formula  symmetry  system  method  change in volume [%]
Al2B4N5P  P3m1  at 1.5 GPa  r2SCAN+D3(BJ)  -4.918